With HSE06, we obtain for the Ca–Ga complex (Ca(Al)–Ga(Al)) in wurtzite AlN (charge 0, spin 1/2, about C1 symmetry, nucleus: Ca with 5 N at 2.18 to 2.92 Å, part of the defect, 2.22 Å from the atom with the most spin) (remark: the isotropic part lacks core polarization) an isotropic ⁴³Ca hyperfine coupling a of -13.9 MHz and an axial ⁴³Ca hyperfine coupling b (A∥ = a + 2b) of -7.99 MHz.

With HSE06, we obtain for the Ca–H complex (Ca(Al)–H(i)) in corundum (Al2O3) (charge +2, spin 1, about C1 symmetry, nucleus: Ca with 6 O at 2.08 to 2.42 Å, part of the defect, 4.11 Å from the atom with the most spin) (remark: the isotropic part lacks core polarization) an isotropic ⁴³Ca hyperfine coupling a of -13.3 MHz and an axial ⁴³Ca hyperfine coupling b (A∥ = a + 2b) of -1.57 MHz.

With DD-PBE0 on HSE06 geometries, we obtain for the Ca–Sc complex (Ca(Ga)–Sc(Ga)) in α-GaN (charge +1, spin 1, about Cs symmetry, nucleus: Ca with 5 N at 2.20 to 2.92 Å, part of the defect, 2.25 Å from the atom with the most spin) (remark: the isotropic part lacks core polarization) an isotropic ⁴³Ca hyperfine coupling a of -11.9 MHz and an axial ⁴³Ca hyperfine coupling b (A∥ = a + 2b) of -2.86 MHz.

Calculations on the C–Ca complex (C(O)–Ca(Ga)) in monoclinic Ga2O3 (charge 0, spin 1/2, on the O site with 3 Ga at a mean 1.91 Å and the Ga site with 6 O at a mean 2.00 Å, about C1 symmetry, nucleus: Ca with 5 O at 2.16 to 2.34 Å and 1 C at 2.58 Å, part of the defect, 2.58 Å from the atom with the most spin) with PBEsol on HSE06 geometries (remark: the isotropic part lacks core polarization) yield an isotropic ⁴³Ca hyperfine coupling a of -18.2 MHz and an axial ⁴³Ca hyperfine coupling b (A∥ = a + 2b) of -2.62 MHz.

Calculations on the Ca–H complex (Ca(Hf)–H(i)) in monoclinic HfO2 [P21/c, No. 14] (charge 0, spin 1/2, about C1 symmetry, nucleus: Ca with 1 H at 2.18 Å and 7 O at 2.21 to 2.48 Å, part of the defect, 2.48 Å from the atom with the most spin) with HSE06 (remark: this charge is never the stable one; the isotropic part lacks core polarization) yield an isotropic ⁴³Ca hyperfine coupling a of -0.28 MHz and an axial ⁴³Ca hyperfine coupling b (A∥ = a + 2b) of -1.24 MHz.